TaRuC2 in P4/mmm by DFT-PBE -> ρ_calc 11.85 g/cc, average nearest-neighbor distance 2.199 Å, unit-cell edge length a 3.110 Å, lattice constant c 4.434 Å, average Ru-site bond length (6 nearest neighbors) 2.205 Å
B2NAs in P3m1 by rev-vdW-DF2 -> ρ_calc 3.813 g/cc, average nearest-neighbor distance 1.901 Å, unit-cell edge length a 2.590 Å, lattice constant c 24.87 Å, As-site bond distance averaged over the first neighbor shell 2.376 Å
NiAs-type CrSb in P63/mmc by DFT-PBE -> ρ_calc 7.046 g/cc, average nearest-neighbor distance 2.743 Å, unit-cell edge length a 4.017 Å, lattice constant c 5.862 Å, average Cr-site bond length (8 nearest neighbors) 2.790 Å [measured: density 7.11 g/cm³ (hexagonal, 298 K), a = 4.13, c = 5.51 Å (NiAs type)]
L12 LaSn3, uniaxial strain ε = +2.25% along [001] by DFT-PBEsol -> ρ_calc 7.700 g/cc, average nearest-neighbor distance 3.321 Å, shortest bond length from Sn to its first coordination sphere 3.321 Å, longest Sn–neighbour distance in the first coordination sphere 3.372 Å, mean transverse normal strain -0.727 %